DFT results

Task: estimate the r2SCAN result for copper aluminum telluride (CuAlTe$_{2}$) (P$\bar{4}$m2).
Answer: density ρ 5.24 g/cc and cohesive energy 3.42 eV per atom
Experimentally, CuAlTe2 (chalcopyrite, I-42d) has a density of 5.5 g/cm³.

Q: What does r2SCAN give for BaMg3In (I4mm)?
A: The E$_{form}$ is -0.21 eV per atom.